diffusion of N along the (11-21)[1-100] symmetric tilt GB in hcp Ti by PBEsol (remark: the same calculation in r2SCAN missed its lab check) → energy of the interstitial N above the most stable state of N there 0.00 eV